DFT results

| Formula | Space group | Case | Theory | Remark | Result | lab value |
|---|---|---|---|---|---|---|
| cristobalite-like germanium diselenide | I-42d | substitutional Fe on the Ge site (Fe(Ge)) | HSE06 hybrid DFT | less sure for a partly filled d or f shell; the host's gap may be too narrow; this method missed its lab check | transition level ε(0/-) measured from the VBM 0.45 eV; transition level ε(0/-) measured down from the CBM 2.03 eV; transition level ε(-/2-) measured from the VBM 1.75 eV; transition level ε(-/2-) measured down from the CBM 0.73 eV | - |
| B4C | Cm | S on C's site, on the 2a site with 6 B neighbours at a mean 1.74 Å | DD-RSH-CAM | - | transition level ε(2+/0) measured from the VBM 1.89 eV; transition level ε(2+/0) measured down from the CBM 2.13 eV | - |
| sapphire (alumina) | - | interstitial Ni (Ni(i)) | DD-RSH-CAM | a lower state may be missing; less sure for a partly filled d or f shell; the host's gap may be too wide; this method missed its lab check | transition level ε(3+/2+) measured from the VBM 0.82 eV; transition level ε(3+/2+) measured down from the CBM 9.16 eV; transition level ε(2+/+) measured from the VBM 6.75 eV; transition level ε(2+/+) measured down from the CBM 3.23 eV; transition level ε(+/2-) measured from the VBM 8.87 eV; transition level ε(+/2-) measured down from the CBM 1.11 eV | - |
| wurtzite gallium nitride | P63mc | substitutional C on the N site (C(N)) | G₀W₀@r2SCAN + r2SCAN relaxation energies | the host's gap may be too narrow; not converged with the cell's size; not checked against measurements | transition level ε(0/-) measured from the VBM 0.85 eV | GaN (P63mc): defect level above the valence band 0.9 eV (for C, acceptor, C on N site) |
| HZO (HfZrO4) | P21 | interstitial Si (Si(i)), ordered phase of the alloy | r2SCAN with HSE06 band edges | a lower state may be missing; an unsure finite-size correction; the host's gap may be too narrow | transition level ε(4+/2+) measured from the VBM 3.85 eV; transition level ε(4+/2+) measured down from the CBM 1.86 eV | - |
| CuAu-ordered GaAlAs2 | P-4m2 | Li on Al's site, an ordered alloy | DD-RSH-CAM | may be too deep | transition level ε(0/-) measured from the VBM 0.24 eV; transition level ε(0/-) measured down from the CBM 1.79 eV; transition level ε(-/2-) measured from the VBM 0.59 eV; transition level ε(-/2-) measured down from the CBM 1.44 eV | - |
| beta-silicon nitride | P63/m | Mg-O pair (Mg(Si)–O(N)), energetically preferred configuration in each charge state | HSE06 hybrid DFT | its two charges lie on unlike sites or axes; not checked against measurements | transition level ε(0/-) measured from the VBM 0.54 eV; pressure coefficient of the energy separation from the VBM up to the (0/-1) level -3 meV/GPa; pressure coefficient of E_C − ε(0/-1) 16 meV/GPa | - |
| 3R-MoS2 | R3m | interstitial Al | r2SCAN+rVV10 with HSE06 band edges | a lower state may be missing | transition level ε(2+/+) measured from the VBM 0.52 eV; transition level ε(2+/+) measured down from the CBM 0.91 eV | - |
| anatase TiO2 | I41/amd | interstitial Ni | r2SCAN with HSE06 band edges | a lower state may be missing; less sure for a partly filled d or f shell; the host's gap is unsure | transition level ε(4+/3+) measured from the VBM 0.94 eV; transition level ε(4+/3+) measured down from the CBM 2.69 eV; transition level ε(3+/2+) measured from the VBM 1.72 eV; transition level ε(3+/2+) measured down from the CBM 1.91 eV; transition level ε(2+/+) measured from the VBM 2.85 eV; transition level ε(2+/+) measured down from the CBM 0.78 eV | - |
| zinc-blende GeSi | F-43m | substitutional Mn on the Si site (Mn(Si)), ordered phase of the alloy, minimum-energy defect configuration at each q | r2SCAN meta-GGA | not checked against measurements | transition level ε(0/-) measured from the VBM 0.32 eV; pressure coefficient of the energy separation from the VBM up to the (0/-1) level 5 meV/GPa; pressure coefficient of E_C − ε(0/-1) -23 meV/GPa | - |
| tetragonal PbTiO3 | P4mm | As on Pb's site | DD-RSH-CAM | a lower state may be missing; this method missed its lab check | transition level ε(+/0) measured from the VBM 2.81 eV; transition level ε(+/0) measured down from the CBM 1.07 eV | - |
| Sr_i in amorphous Si3N4 | - | average of the lowest-energy sites of the cells | HSE06 on r2SCAN geometries | not checked against measurements; a learned potential made the glass; the guest binds to a flaw of the glass in some cells; a charge between them is left out, as it didn't stay on the guest | transition level ε(2+/0) measured from the VBM 2.02 eV | - |
| rhombohedral yttrium oxyfluoride | R-3m | substitutional C on the O site (C(O)) | HSE06 hybrid DFT | the host's gap may be too narrow | transition level ε(4+/2+) measured from the VBM 2.91 eV; transition level ε(4+/2+) measured down from the CBM 3.72 eV; transition level ε(2+/+) measured from the VBM 3.33 eV; transition level ε(2+/+) measured down from the CBM 3.30 eV; transition level ε(+/-) measured from the VBM 3.68 eV; transition level ε(+/-) measured down from the CBM 2.94 eV | - |
| beta-Ga2O3 | C2/m | W on Ga's site, in its lowest form at each charge | r2SCAN meta-GGA | not checked against measurements | transition level ε(2+/+) measured from the VBM 2.27 eV; pressure coefficient of the energy separation from the VBM up to the (+2/+1) level 5 meV/GPa; pressure coefficient of E_C − ε(+2/+1) 40 meV/GPa | - |
| carbon (C) | Fd-3m | substitutional W (W(C)) | r2SCAN with HSE06 band edges | spin-orbit coupling matters here, and is left out; less sure for a partly filled d or f shell; an unsure finite-size correction; the host's gap may be too narrow | transition level ε(2+/+) measured from the VBM 0.52 eV; transition level ε(2+/+) measured down from the CBM 4.78 eV | - |
| W substituting for an inner N atom in freestanding single-layer WSi2N4 | - | - | dielectric-dependent range-separated hybrid r2SCAN | such values missed their lab check | transition level ε(+/0) measured from the VBM 0.71 eV; transition level ε(+/0) measured down from the CBM 2.55 eV; ε(+1/0) vs. vacuum -5.08 eV; transition level ε(0/-) measured from the VBM 2.24 eV; transition level ε(0/-) measured down from the CBM 1.02 eV; ε(0/-1) vs. vacuum -3.55 eV | - |